crystal  space group  case  theory  remark  result
YB(1 0 0) surface  Cmcm  7.0 Å slab  r2SCAN+D3(BJ)  -  E_vac − E_F 3.79 eV
TiCu3Ni2  R3m  -  EAM (force field)  -  frequency of the highest optical mode at Γ in the computed cell 412.6 cm^-1; TiCu5–TiNi5 mixing energy (F-43m endmembers as reference) 34.77 meV per atom
AuGaS2  R-3m  (11-20) surface, 5.4 Å film  DFT (r2SCAN)  doubtful: the cell's symmetry or starting geometry may have kept it from a lower structure  electron affinity 4.50 eV
NbPt2  Immm  antimony substitutional on niobium, site fraction 1/9  hybrid DFT (HSE06)  -  substitution energy E_sub 2.24 eV